DFT results

| Crystal | System | Theory | d$_{min}$(N–Ru), adsorbate N to surface Ru [Å] | N–H bond distance in the adsorbate [Å] |
|---|---|---|---|---|
| NH$_{2}$(ads) on CH$_{3}$-precovered Ru(0001) with a CH$_{3}$ areal density of 6.9 × 10^14 cm⁻² | simulation cell of 1.02 nm² in the surface plane | rev-vdW-DF2 | 2.07 | 1.02 |